Simulation summary

[AM05] W2Ta, (001) slab, about 14 Å thick ({110} on the underlying cubic axes), with Nb for the outermost W: workfunction = 4.20 eV
[r²SCAN] magnesium metavanadate (MgV2O6) in C2/m, monoclinic, (0 1 0) slab, 5.2 Å film: electron affinity = 5.09 eV
[PBE+D3(BJ)] calcium fluoride hydride (CaHF) in F-43m, cubic, (1 1 0) slab, 5.7 Å film: ionisation energy = 4.71 eV
[r²SCAN] HfZrTiGeO8 in I-4 (remark: doubtful: it includes the strain energy of another functional's geometry): formation energy = -3.22 eV per atom
[r2SCAN+rVV10] stannic selenide (SnSe2), 2D slab: ionisation energy = 6.39 eV
[GGA-PBEsol] Zr2CN in P4/mmm, tetragonal, Cl_C, 1 in 8: energy of substitution = 1.29 eV
[rSCAN] BeZn2S3 in P3m1, (11-20) surface, 7.3 Å film (remark: doubtful: it includes the strain energy of another functional's geometry): surface energy σ = 0.49 J m⁻²
[rSCAN] GaB2N3 in Imm2, orthorhombic, (1 0 0) slab, 6.8 Å film: electron affinity = 3.60 eV
[GGA-PBEsol] NbTiCN in R3m, rhombohedral, (11-20) slab, 4.6 Å film (remark: doubtful): electronic density of states near the Fermi level (within about 0.2 eV) = 0.469 states/eV per atom
[LDA] Mg2STe in P3m1, trigonal, (11-20) slab, 10.7 Å film: theoretical bandgap energy = 2.41 eV
[GGA-PBEsol] TaNbMo2Al12 in Pmmm, neutral Al vacancy (site 1 of 6), 32-atom cell, from the pure elements: E_form = 0.47 eV
[LDA] chalcopyrite silver aluminum ditelluride, (1 1 0) slab, 8.8 Å film: surface energy σ = 0.42 J m⁻²
[r²SCAN] HgZnCd4SSe5 in P1, triclinic: formation energy = -0.69 eV per atom
[HSE06@PBE] ZrNa4CO6 in C2, monoclinic: theoretical bandgap energy = 5.04 eV
[HSE06@PBE] PtPdSe2S2 in P-1, triclinic: theoretical E_g^dir = 1.474 eV
[r²SCAN] Ti8C5 in R-3m, O substituting for C (site 3 of 3), 1 in 10: electronic density of states near the Fermi level (within about 0.4 eV) = 0.454 states/eV per atom
[GGA-PBEsol] TiHfN in Pmn2_1, orthorhombic, (0 1 0) slab, 10.3 Å film: surface energy σ = 3.02 J m⁻²
[WC] InAl2N3 in P3m1, neutral Al vacancy (site 3 of 4), 48-atom cell (remark: doubtful: the moment doesn't fit the electron count, so bands are partly filled on this k-mesh): M_tot per cell = 2.002 Bohr magnetons, largest atomic spin magnetic moment = 0.213 Bohr magnetons
[GGA-PBE] PtCoSi4 in R-3m, rhombohedral, (11-20) slab, 5.8 Å film: surface energy σ = 1.37 J m⁻²
[rev-vdW-DF2] NbFeO2Se2 in P2/m, monoclinic, 2D slab, 2 layers: mean nearest-neighbour (NN) spacing = 2.136 Å, geometric thickness (center to center of the outermost atoms) = 9.400 Å, mean spacing of neighbouring layers = 5.702 Å
[PBE0@PBE] Cd3S2Se in P3m1, trigonal, Ne_i^{0}, 54-atom cell: theoretical maximum bandgap in the neighbourhood of the Fermi energy = 2.380 eV, theoretical energy of the lowest unoccupied state relative to the highest occupied state = 2.380 eV
[GGA-PBE] InSc4N5 in C2/m, monoclinic, V_N^{0} (next to 2 In and 4 Sc), 30-atom cell, from the pure elements: E_form = 2.12 eV
[revTPSS] Al2AsPO8 in I-4, tetragonal (remark: doubtful: it includes the strain energy of another functional's geometry): formation energy = -2.29 eV per atom
[HSE] AlBN2 in Pmc21, (010) surface, 20.1 Å film: ionisation energy = 6.04 eV